* VNb2TiN4 in P3m1: r2SCAN meta-GGA heat of formation -1.35 eV atom⁻¹
* Nb2Mn in I4/mmm: HSE06 hybrid DFT heat of formation 0.41 eV atom⁻¹